First-principles data

Crystal; Case; Theory; Remark; Lowest removal energy found among the sites, with any ligands supplied by the surface [eV]
hydroxylated tetragonal SrTiO3(001) (SrO termination, reconstructed) with Sr-Sr bridging OH and lattice OH, after adsorbing 1.7 HF per nm²; removal of one surface atom as H2O(g), A = 1.21 nm² per surface cell; r²SCAN+rVV10; "not checked against measurements; an upper bound"; 1.23
Cl-passivated Ge(111), one Cl per top Ge, with 0.8 nm⁻² O added by adsorption; removal of one surface atom as GeCl(g), A = 1.25 nm² per surface cell; RPBE//r²SCAN+rVV10; "not checked against measurements; a rebuilt layer, which a real surface needn't reach; an upper bound"; 1.70